Simulation summary

Q: What does DFT-r2SCAN give for VBeS3 (1 0 0) in Cmc2_1, orthorhombic?
A: The surface energy is 0.04 J/m².